Simulation summary

* zinc-blende GaP, Ga_i center, charge 0, spin 1/2, about Cs symmetry, nucleus: P with 4 Ga at 2.30 to 2.38 Å, 2.3 Å from the atom with the most spin: HSE06 hybrid DFT (remark: this charge is never the stable one; the state is in doubt; the isotropic part lacks core polarization) principal ³¹P hyperfine value (smallest in size) 123 MHz, principal ³¹P hyperfine value (middle in size) 124 MHz, principal ³¹P hyperfine value (largest in size) 177 MHz